DFT results

monoclinic Ta2VFe2Co (C2/m) was studied in r2SCAN+rVV10 (remark: doubtful: it includes the strain energy of another functional's geometry), where its energy of formation equals -0.1 eV per atom.